Calculated properties

TiSi2O6 in the amorphous state, one Ne atom, at one cell's lowest site, centred 3.03 Å from the nearest atom of the undisturbed glass, closest contact Ne to O 3.03 Å, at rest | r2SCAN+rVV10 (remark: a learned potential made the glass) | Bader effective charge of neon: -0.01 e | max. atomic displ. (host atoms): 0.03 Å | glass deformation energy E_def: 0.00 eV
ZrSiO4 in the amorphous state, one Ne atom, at one cell's bottleneck, in a ring of 5 Zr, 4 Si and 9 O atoms, centred 2.06 Å from the nearest atom of the undisturbed glass, closest contact Ne to O 2.34 Å, at the transition state | r2SCAN+rVV10 (remark: a learned potential made the glass) | Bader effective charge of neon: -0.04 e | max. atomic displ. (host atoms): 0.33 Å | glass deformation energy E_def: 0.31 eV
amorphous Zr2Al2O7, one Ne atom, at one cell's bottleneck, in a ring of 2 Al, 3 Zr and 5 O atoms, centred 1.5 Å from the nearest atom of the undisturbed glass, closest contact Ne to O 2.22 Å, at the transition state | r2SCAN+rVV10 (remark: a learned potential made the glass; bonds of the glass change) | Bader effective charge of neon: -0.08 e | max. atomic displ. (host atoms): 1.04 Å | glass deformation energy E_def: 1.94 eV | locked-in strain energy following removal of the guest species: 0.06 eV